Simulation summary

crystal; symmetry; case; theory; remark; phonon frequency (below which 50% of the heat is carried) [THz]; phonon mean free path (below which 50% of the heat is carried) [nm]
ZnInGaO4; R3m, #160; Pb-for-In substitution, ordered model, charge +1, no free-carrier scattering, 1e20 defects/cm³, 300 K, relaxation-time approximation; r²SCAN + T-matrix and Boltzmann transport; "this method missed its lab check on dopants that give free carriers; the defect's scattering is probably a little low; the real, disordered material conducts heat much less well"; 1.6; 180
zinc-blende BP; F-43m; interstitial Cl, charge +1, no free-carrier scattering, 1e20 defects/cm³, 300 K, relaxation-time approximation; PBEsol (partly with r²SCAN force constants) + T-matrix and Boltzmann transport; "the same calculation in r2SCAN missed its lab check on dopants that give free carriers; from a small supercell, whose images affect the defect strongly"; 3.8; 560